DFT results

α-cristobalite SiO2 (101) with silanol number αOH = 4.9 nm⁻² (single silanols), O atom (in C8H24N4O3Ta; bonded to 2 O) of the adsorbed product of the step O-Ta(NMe2)4* + O3 → O-Ta(NMe2)3(NMeCH2-OOOH)* (earlier: Ta(NMe2)5 binds at O-H and loses NMe2 as HNMe2), adsorption density 0.61 nm⁻² by r2SCAN ΔSCF on r2SCAN+rVV10 geometries (remark: its lab check passed, but had no case like this; the product may have lower forms) -> initial-state O 1s chemical shift referenced to the substrate signal 3.13 eV